Calculated properties

crystal & space group & system & observed & method & remark & formation energy [eV per atom] \\
\hline
Mo$_{2}$Ru$_{2}$CN$_{3}$ & #156 & - & - & DFT-PBEsol & doubtful: it includes the strain energy of another functional's geometry & 0.13 \\
TiSi2O6 & C222 & - & - & DFT-PBEsol & - & -2.83 \\
GeSb2S4 & I-4m2 & - & - & rev-vdW-DF2 & - & -0.26 \\
Hf$_{2}$VMoSi$_{4}$ & #47 & - & - & DFT (r2SCAN) & doubtful: it includes the strain energy of another functional's geometry & -0.23 \\
ordered Ge$_{0.75}$Sn$_{0.25}$ & #164 & - & - & PET-MAD-S 1.6 (machine-learned potential) & - & 0.05 \\
Ta3Nb3C2N & P3 & - & - & DFT (r2SCAN) & - & -0.80 \\
ordered Ba$_{2}$Mo$_{0.5}$W$_{0.5}$CrO$_{6}$ & #139 & - & - & DFT (LDA) & not the ground state & -2.86 \\
CdSnO$_{2}$ & #107 & - & - & PBE+D3(BJ) & - & -1.13 \\
Ta$_{2}$CS & #166 & - & - & DFT (r2SCAN) & - & -0.79 \\
Ru$_{2}$Cu & #225 & - & - & DFT-PBEsol & - & 1.09 \\
TaPtS$_{4}$ & #10 & - & - & PBE+rVV10L & doubtful: it includes the strain energy of another functional's geometry & -0.63 \\
ordered WS$_{1.5}$Se$_{0.5}$ & #11 & - & - & DFT (LDA) & doubtful: it includes the strain energy of another functional's geometry & -0.91 \\
Ag$_{3}$Cu$_{3}$Pb$_{2}$ & #25 & - & - & PBE+SOC & doubtful: it includes the strain energy of another functional's geometry & 0.26 \\
2H-WTe$_{2}$ & - & - & WTe2 (Pmn21): formation enthalpy = -38 kJ/mol (single crystal, 298.15 K, fluorine combustion calorimetry) & DFT (LDA) & doubtful: it includes the strain energy of another functional's geometry & 0.00 \\
2H-SiC & #186 & wurtzite input cell & SiC (phase not stated): formation enthalpy = -65.3 kJ/mol (298 K) & SCAN & doubtful: it includes the strain energy of another functional's geometry & -0.34 \\
Zr$_{3}$TaC$_{4}$ & #166 & - & - & DFT-PBEsol & doubtful: it includes the strain energy of another functional's geometry & -0.93 \\